Calculated properties

PET-OMAD-S (machine-learned potential) predicts that Hf3Ti3AlIn intermetallic (Pmm2) has an energy of mixing from Hf3Ti3Al2 and Hf3Ti3In2 in the Pmm2 structure of 10.64 meV/atom.